Computed values

r2SCAN+rVV10 predicts that Ni2SnTi (space group No. 225) has a DOS within ~0.2 eV of EF of 0.602 states/eV per atom and an average Fermi velocity of 3.387 10⁵ m/s.